Task: estimate the vdW-DF-cx result for monoclinic CsLiMgO2 in C2/m (remark: doubtful: it includes the strain energy of another functional's geometry).
Answer: formation enthalpy -2.1 eV per atom

Task: estimate the N12 result for tetragonal NaBaSeF in P4/nmm.
Answer: formation enthalpy -2.3 eV per atom

Task: estimate the PBEsol result for hexagonal ScPdSi in P-62m.
Answer: formation enthalpy -1.0 eV per atom

Q: What does rSCAN give for tetragonal NaMg2GaO4 in I-42m (remark: doubtful: it includes the strain energy of another functional's geometry)?
A: The formation enthalpy is -2.5 eV per atom.

Q: What does RPA@r2SCAN give for tetragonal YInGa2N4 in I-4?
A: The formation enthalpy is -0.6 eV per atom.

Q: What does PET-OMAD-S (machine-learned potential) give for orthorhombic SrAg2GaAl in Imm2 (remark: doubtful: it relaxed to a cell whose proportions differ from the given one's by over 8%)?
A: The formation enthalpy is -0.3 eV per atom.

Task: estimate the r2SCAN result for tetragonal AgHg2InSe4 in I-42m.
Answer: formation enthalpy -0.4 eV per atom

Q: What does r2SCAN give for monoclinic Sc2In2GaN5 in C2/m?
A: The formation enthalpy is -0.8 eV per atom.

Task: estimate the LDA result for trigonal GaB2P3 in P3m1.
Answer: formation enthalpy -0.2 eV per atom

Task: estimate the PET-OMat-S (machine-learned potential) result for AgSiP in R3m.
Answer: formation enthalpy -0.1 eV per atom

Q: What does PET-OMAD-S (machine-learned potential) give for Ga6AsSb5 in P3m1?
A: The formation enthalpy is -0.1 eV per atom.

Q: What does r2SCAN give for trigonal Sn2Ge9C in P3m1?
A: The formation enthalpy is 0.3 eV per atom.

Q: What does WC give for monoclinic Y2BiSbS6 in Pm (remark: doubtful: it includes the strain energy of another functional's geometry)?
A: The formation enthalpy is -1.2 eV per atom.

Task: estimate the r2SCAN result for hexagonal WV2C2Si in P6_3/mmc.
Answer: formation enthalpy -0.3 eV per atom

Q: What does rMS-RPBEl give for monoclinic Ba2SrCu6Al3 in C2/m?
A: The formation enthalpy is -0.2 eV per atom.

Q: What does LDA give for rhombohedral Pb3SnSe2Te2 in R3m (remark: doubtful: it includes the strain energy of another functional's geometry)?
A: The formation enthalpy is -0.4 eV per atom.